| crystal | symmetry | case | functional | remark | result |
|---|---|---|---|---|---|
| tetragonal ordered Mg0.25Cd0.25Zn0.5Te | I-42m | carriers: both | HSE06 | - | HSE06 minimum direct VB1–VB2 splitting near the VBM 0.04 eV; larger of the electron and hole density-of-states effective masses (HSE06) 0.60 m_0 |
| monoclinic In2Se3 | Cm | carriers: both | HSE06 | - | HSE06 minimum direct VB1–VB2 splitting near the VBM 0.04 eV; HSE06 contrast between electron and hole directions 35.6; average effective mass of the heavier carrier (HSE06) 1.09 m_0 |
| orthorhombic Mg3As2 | Fdd2 | carriers: both | HSE06 | - | HSE06 minimum direct VB1–VB2 splitting near the VBM 0.07 eV; larger of the electron and hole density-of-states effective masses (HSE06) 0.55 m_0 |
| hexagonal Tl2S3 | P6_3mc | carriers: both | HSE06 | - | HSE06 minimum direct VB1–VB2 splitting near the VBM 0.22 eV; HSE06 contrast between electron and hole directions 5.4; average effective mass of the heavier carrier (HSE06) 0.88 m_0 |
| tetragonal Ba2YCu3O6 | P4/mmm | carriers: holes | HSE06 | without spin-orbit coupling | HSE06 minimum direct VB1–VB2 splitting near the VBM 0.00 eV |
| cubic ZrNH | F-43m | - | HSE06 | or more | HSE06 minimum direct VB1–VB2 splitting near the VBM 3.00 eV |
| tetragonal TiSn2O4 | P4_2/mbc | carriers: holes | HSE06 | - | HSE06 minimum direct VB1–VB2 splitting near the VBM 0.00 eV |
| rhombohedral ScInSe2 | R-3m | carriers: both | HSE06 | - | HSE06 minimum direct VB1–VB2 splitting near the VBM 1.58 eV; HSE06 contrast between electron and hole directions 2.9; average effective mass of the heavier carrier (HSE06) 0.88 m_0 |